Simulation summary

1. ScGaF6 [R-3]: r2SCAN (remark: without LO-TO splitting) ω_max(Γ) 651 cm⁻¹
2. InGaSe2 [P3m1], +1.5% shear strain between [11-20] and [0001]: PET-OMat-S+D3(BJ) (machine-learned potential) (remark: without LO-TO splitting) ω_max(Γ) 261 cm⁻¹
3. LaPtAsO6 [P312]: LDA (remark: without LO-TO splitting) ω_max(Γ) 717 cm⁻¹
4. MgZrN2 [R-3m], -2% biaxial strain in the (0001) plane: PBEsol (remark: without LO-TO splitting) ω_max(Γ) 649 cm⁻¹